A surface O atom (bonded to H and Si, and to Hf of the adsorbate; donating an H bond to O; 0.1 Å below the adsorbate-free surface's top heavy atom) beside the adsorbed product of the step O-HfCl3* + H2O2 → O-HfCl2(OOH)* + HCl (earlier: HfCl4 binds at O-H and loses Cl as HCl) on SiO2(101) (α-cristobalite, single SiOH: 4.9 nm⁻²) (adsorbate coverage of 0.61 per nm²) was studied in r2SCAN ΔSCF on r2SCAN+rVV10 geometries (remark: its lab check passed, but had no case like this; the product may have lower forms), where its O 1s BE (vs. E_vac of the adsorbate-free surface, one-point calibration to experiment) equals 539.44 eV, its ΔBE(O 1s) vs. the substrate peak equals 1.47 eV, its initial-state contribution to the O 1s core-level shift relative to the substrate peak equals 1.35 eV and its relaxation contribution to the O 1s chemical shift with respect to the substrate peak equals 0.12 eV.
A surface O atom (bonded to H and 2 Hf; donating an H bond to O; 2.6 Å below the surface's top heavy atom) of amorphous HfO2 with a surface OH density of 6.7 nm⁻² was studied in HSE06 ΔSCF on r2SCAN+rVV10 geometries (remark: its lab check passed, but had no case like this; one small patch, and a learned potential made the glass), where its O 1s XPS binding energy on the vacuum scale with single-line experimental calibration equals 535.37 eV and its ΔBE(O 1s) vs. the substrate peak equals 1.02 eV.